LiRh2Sn [Fm-3m]; GAM; density of states within about 0.2 eV of the Fermi energy: 0.344 states/eV per atom; mean Fermi speed: 6.464 10⁵ m/s
Ti2Co3Al [R-3m], on the lattice of Sc2Co3Al; r²SCAN; density of states within about 0.2 eV of the Fermi energy: 0.899 states/eV per atom
ZnLa3O [Pm-3m]; vdW-DF2 (remark: doubtful); density of states within about 0.2 eV of the Fermi energy: 0.738 states/eV per atom
AuAg2Zn [P4/mmm]; r²SCAN; density of states within about 0.2 eV of the Fermi energy: 0.272 states/eV per atom; mean Fermi speed: 11.55 10⁵ m/s; orientationally averaged unscreened plasma frequency: 8.512 eV; ω_p (basal plane): 8.513 eV; bare c-axis plasma frequency ω_p,c: 8.511 eV; orientation-averaged ρλ product: 8.971 10⁻¹⁶ Ω m²
V2Pt3Ir3 [P-6m2]; LDA (VWN); density of states within about 0.2 eV of the Fermi energy: 0.817 states/eV per atom
TiAg2In [F-43m]; WC; density of states within about 0.2 eV of the Fermi energy: 0.665 states/eV per atom; mean Fermi speed: 3.052 10⁵ m/s
MoNi2 [Cmcm]; HSE06; density of states within about 0.2 eV of the Fermi energy: 0.549 states/eV per atom
SbGa3N3As [Cm]; PBEsol; density of states within about 0.2 eV of the Fermi energy: 0.035 states/eV per atom
L12 FePt3 [Pm-3m], -1.5% uniaxial strain along [110]; HSE06 (remark: not the ground state); density of states within about 0.2 eV of the Fermi energy: 0.344 states/eV per atom; DOS spin polarization near E_F: -19.98 %; maximum spin magnetic moment on a single atom: 3.849 Bohr magnetons; energy relative to the unstrained structure: 3.359 meV/atom; σ_uniaxial (tensile > 0): -4.827 GPa [measured: unstrained FePt3 (Pm-3m): ordered moment = 3.3 μB (for Fe)]
La2AgCu [P4/mmm]; r²SCAN+SOC; density of states within about 0.2 eV of the Fermi energy: 0.889 states/eV per atom; mean Fermi speed: 4.224 10⁵ m/s
SrNi2Cd [R-3m]; LDA; density of states within about 0.2 eV of the Fermi energy: 0.537 states/eV per atom
Pt2Au3 [R-3m], -1% biaxial strain in the (0001) plane; LDA; density of states within about 0.2 eV of the Fermi energy: 0.455 states/eV per atom
TiPtS2Se2 [P-3m1]; HSE06+D3(BJ); density of states within about 0.2 eV of the Fermi energy: 0.119 states/eV per atom; polycrystalline shear modulus in the Voigt-Reuss-Hill approximation: 33.60 GPa; Young's modulus (Voigt–Reuss–Hill average): 82.78 GPa; elastic stiffness constant C11: 156.1 GPa; elastic stiffness constant C12: 44.66 GPa; elastic stiffness constant C13: 24.82 GPa
Zr2CSi [Pmn21]; LDA; density of states within about 0.2 eV of the Fermi energy: 0.330 states/eV per atom
ZnP2Te [R3m]; vdW-DF2 (remark: doubtful: it relaxed to a cell whose proportions differ from the given one's by over 8%); density of states within about 0.2 eV of the Fermi energy: 0.504 states/eV per atom; mean Fermi speed: 3.225 10⁵ m/s
HfZrSnC [P-6m2]; BEEF-vdW; density of states within about 0.2 eV of the Fermi energy: 0.402 states/eV per atom
Zr2As [I4/mmm], +2% strain along [001], no Poisson relaxation; r²SCAN; density of states within about 0.2 eV of the Fermi energy: 0.563 states/eV per atom; energy relative to the unstrained structure: 5.612 meV/atom; σ_uniaxial (tensile > 0): 4.436 GPa
Mg5Ti3 [I4/mmm]; rev-vdW-DF2; density of states within about 0.2 eV of the Fermi energy: 1.323 states/eV per atom
HfPt2Ga [P63/mmc], -0.75% biaxial strain in the (11-20) plane; PBEsol; density of states within about 0.2 eV of the Fermi energy: 0.424 states/eV per atom; energy relative to the unstrained structure: 1.884 meV/atom; average in-plane normal stress (+ tensile, − compressive): -2.443 GPa
Mg7Ga [Fm-3m]; r²SCAN+D3(BJ)+SOC; density of states within about 0.2 eV of the Fermi energy: 0.396 states/eV per atom
Zr3N2 [R-3m], [1-100] axis strained uniaxially by +1.2%; r²SCAN; density of states within about 0.2 eV of the Fermi energy: 0.423 states/eV per atom; energy relative to the unstrained structure: 1.994 meV/atom; σ_uniaxial (tensile > 0): 3.715 GPa
LaZnAl [C2/m]; HSE06; density of states within about 0.2 eV of the Fermi energy: 0.580 states/eV per atom
Zr2N2Te [P63/mmc]; AM05; density of states within about 0.2 eV of the Fermi energy: 0.121 states/eV per atom
ZrAuGe2 [P4/nmm]; HSE12s (remark: doubtful: the k-mesh, or the interpolation on it, may be too coarse); density of states within about 0.2 eV of the Fermi energy: 0.417 states/eV per atom
W2Ru2CuAl3 [P4mm]; LDA; density of states within about 0.2 eV of the Fermi energy: 0.627 states/eV per atom
ScZrSnN [P63mc], lattice fixed to that of ScTiSnN; HSE06; density of states within about 0.2 eV of the Fermi energy: 0.276 states/eV per atom
CdY2ScC [P4/mmm]; r²SCAN+SOC; density of states within about 0.2 eV of the Fermi energy: 0.716 states/eV per atom
Nb3Ru4Cu [I4/mmm]; TM; density of states within about 0.2 eV of the Fermi energy: 0.323 states/eV per atom
CrAl3 [I4/mmm]; r²SCAN+SOC (remark: not the ground state); density of states within about 0.2 eV of the Fermi energy: 0.426 states/eV per atom; maximum spin magnetic moment on a single atom: 2.493 Bohr magnetons; largest absolute orbital contribution to an atom's magnetic moment: 0.006 Bohr magnetons
TiW3 [Immm]; PBEsol; density of states within about 0.2 eV of the Fermi energy: 0.730 states/eV per atom; mean Fermi speed: 4.547 10⁵ m/s; orientationally averaged unscreened plasma frequency: 5.948 eV; orientation-averaged ρλ product: 8.497 10⁻¹⁶ Ω m²
TiVSi [P4/nmm], [100] axis strained uniaxially by +2%; r²SCAN+rVV10; density of states within about 0.2 eV of the Fermi energy: 0.499 states/eV per atom
LiGaTe2 (lithium gallium telluride) [R-3m]; PBEsol; density of states within about 0.2 eV of the Fermi energy: 0.389 states/eV per atom; mean Fermi speed: 4.609 10⁵ m/s; polycrystalline shear modulus in the Voigt-Reuss-Hill approximation: 20.29 GPa; Young's modulus (Voigt–Reuss–Hill average): 51.75 GPa; elastic stiffness constant C11: 73.16 GPa; elastic stiffness constant C12: 37.85 GPa